DFT results

Pr4O4TeSe (#123) / DFT-r2SCAN / volume 21.1 Å³ per atom
TlNi2Te2 (I4/mmm) / r2SCAN+rVV10 / volume 22.6 Å³ per atom
Ag2NaSb (#63) / DFT-r2SCAN / volume 23.6 Å³ per atom
In4GeO4 (#82) / DFT-r2SCAN / volume 19.6 Å³ per atom